First-principles data

- IrCo$_2$Pt intermetallic [#129], $\mathrm{Ga_{Pt}}$ defect, substitution level 1/8: DFT (r2SCAN) substitution energy -0.79 eV
- cobalt palladium arsenide (CoPd$_5$As) [#123], neutral $\mathrm{V_{Co}}$ defect, calculated in a cell of 28 atoms: r2SCAN+rVV10 density of states within about 0.4 eV of the Fermi energy 0.520 states/eV per atom, DOS spin polarization near E$_F$ -1.39 %, cell spin magnetic moment 3.041 μ_B, maximum site-projected spin moment 2.482 μ_B
- KAgF4 [I4/mcm]: DD-r2SCANH computed gap between the highest occupied and lowest unoccupied levels 6.969 eV
- infinite-layer CaCuO$_2$, $\mathrm{Hf_{Ca}}$ defect, substitution level 1/8: hybrid DFT (HSE06) density of states within about 0.4 eV of the Fermi energy 0.130 states/eV per atom
- potassium lanthanum tin oxide (KLaSn$_2$O$_6$) [#121]: DFT (PBEsol) cell volume per atom 13.3 Å³ per atom
- TaPt [Pmma]: DFT (r2SCAN) density of states within about 0.2 eV of the Fermi energy 0.754 states/eV per atom, ⟨v$_F$⟩ 4.185 10⁵ m/s
- Mg$_2$Sc$_2$Au$_2$AgZn [#115], neutral $\mathrm{Mg_{Au}}$ defect (site 1 of 2), calculated in a cell of 32 atoms: SOGGA11 density of states within about 0.4 eV of the Fermi energy 0.512 states/eV per atom
- LuScC$_3$N$_6$ [#146]: DFT (PBEsol) hole effective mass (harmonic mean over directions) 1.008 m0, G$_H$ 28.46 GPa, Hill Young's modulus E$_H$ 76.26 GPa, largest normal-mode wavenumber at the simulation cell's Brillouin-zone center 2090 1/cm, mixing energy relative to Lu$_2$C$_3$N$_6$ and Sc$_2$C$_3$N$_6$ in the R32 structure 0.568 meV/atom, Poisson's ratio (Hill) 0.340
- BeCdSnSiP4 [I-4]: DFT (PBEsol) C$_{33}$ 124.3 GPa, C$_{44}$ 54.90 GPa, largest normal-mode wavenumber at the simulation cell's Brillouin-zone center 513.1 1/cm, mixing energy relative to BeCdSn$_2$P$_4$ and BeCdSi$_2$P$_4$ in the I$\bar{4}$ structure 28.56 meV/atom, Poisson's ratio (Hill) 0.271, longitudinal wave velocity of the polycrystalline aggregate 5.840 km/s
- Ba$_4$GeTeIBr [#10]: DFT (r2SCAN) (remark: doubtful: the gap is so narrow that the bands may be inverted) CBM effective mass 0.36 m0
- ZrTiPd$_2$Cu$_2$Al$_2$ [#115], $\mathrm{W_{Ti}}$ defect, substitution level 1/4: DFT (r2SCAN) density of states within about 0.4 eV of the Fermi energy 0.338 states/eV per atom
- Ta$_8$PdPt intermetallic [#2]: revTPSS density of states within about 0.4 eV of the Fermi energy 0.823 states/eV per atom
- chalcopyrite silver indium telluride, $\mathrm{Ti_{Ag}}$ defect, substitution level 1/8: r2SCAN0 (remark: doubtful: the moment doesn't fit the electron count, so bands are partly filled on this k-mesh) computed maximum gap around the Fermi energy 1.428 eV, computed gap between the highest occupied and lowest unoccupied levels 0.000 eV, cell spin magnetic moment 2.25 μ_B, maximum site-projected spin moment 1.699 μ_B; vs lab value: undoped AgInTe2 (chalcopyrite, I-42d): band gap = 0.96 eV
- In$_4$Al$_4$P$_5$Sb$_3$ [#6], neutral $\mathrm{P_{Sb}}$ defect (next to 1 Al and 3 In), 64-atom simulation cell, with respect to the elemental phases: DFT (PBEsol) defect formation energy -0.62 eV
- magnesium niobium oxide (Mg$_2$Nb$_2$O$_7$) [#12], (110) surface, film thickness 5.2 Å: hybrid DFT (HSE06) conduction band minimum below the vacuum level 2.97 eV
- Ta$_2$Nb$_5$ intermetallic [#166], (0001) surface, film thickness 13.3 Å: vdW-DF3-opt2 density of states within about 0.2 eV of the Fermi energy 1.229 states/eV per atom